At the HISS level, the (010) surface of monoclinic Ga2SeTe2 (space group #9) (10.5-Å-thick slab) (remark: doubtful: it includes the strain energy of another functional's geometry) shows a specific surface energy of 0.50 J/m².

At the HISS level, the (100) surface of tetragonal TiRhPtZn (space group #119) (4.0-Å-thick slab) (remark: doubtful: it includes the strain energy of another functional's geometry) shows a specific surface energy of 2.27 J/m².